MACE-MPA-0 (machine-learned potential) gives rhombohedral Au2Pb5 [No. 166] (remark: without LO-TO splitting) a highest optical phonon frequency at Γ of 88 cm⁻¹.

HSE06 predicts that orthorhombic MnFe8Ni3 [No. 47] (at 2.5 GPa) has a calculated electronic band gap of 0.00 eV.